DFT results

Crystal  System  Method  Remark  Segregation energy at the most stable site, relative to a substitutional site in bulk NiSi (negative = favorable segregation) [eV]
S on the Ni site at the (101) twin boundary in MnP-type NiSi  one solute atom per 1.01 nm²  RPBE  not checked against measurements; the solute relaxes over 1 Å off that site  -1.47